Computed values

r2SCAN shifted to the HSE06 gap + spin-orbit coupling predicts that monoclinic BiRb₃Se₆Y₂ in C2/m has a refractive index at 589 nm normal to the ab plane of 2.55, a refractive index along the b axis at 589 nm of 2.83 and a refractive index at 589 nm for light polarized along a of 2.83. r²SCAN predicts that monoclinic CoIr₈Rh₂ in C2/m has a logarithmic volume derivative of the magnetic moment of 1.54 and an inverse volume compressibility of 338 GPa.